Computed values

| Compound | System | Functional | Remark | Initial-state Zn 1s core-level shift (CLS) from the mean Zn binding energy in the defect-free film [eV] | Zn 1s binding energy shift in the initial-state approximation, relative to the same atom without the defect [eV] |
|---|---|---|---|---|---|
| amorphous In-Zn-O with In:Zn = 1:3 | Zn atom (bonded to 4 O; 2.22 Å from the defect) at interstitial H (charge -1; as a hydroxyl; nearest metals Zn at 2.2 Å, In at 2.4 Å, Zn at 2.5 Å, In at 2.6 Å and Zn at 2.6 Å) | DFT-r2SCAN | not checked against measurements; a learned potential made the glass; it may ionize in a larger cell; metals trap two of the electrons, and in HSE06 such forms are almost never as stable as charge +1; includes a lasting rearrangement of the glass; without the cell's charged background, about 0.2 eV higher per unit of positive charge; with the core hole its sign may differ | -0.10 | -0.02 |
| amorphous InGaZnO_x (In/Ga/Zn molar ratio 2/1/3) | Zn atom (bonded to 4 O; to 5 O without the defect; 3.13 Å from the defect) at an O vacancy holding one H (charge -1; as H on metal; the missing O was bonded to 1 In and 2 Zn; nearest metals Zn at 1.9 Å, Zn at 2.2 Å, In at 2.4 Å, In at 2.8 Å and Zn at 3.1 Å) | DFT-r2SCAN | not checked against measurements; a learned potential made the glass; it may ionize in a larger cell; metals trap two of the electrons, and in HSE06 such forms are almost never as stable as charge +1; without the cell's charged background, about 0.2 eV higher per unit of positive charge; with the core hole its sign may differ | -0.71 | 0.12 |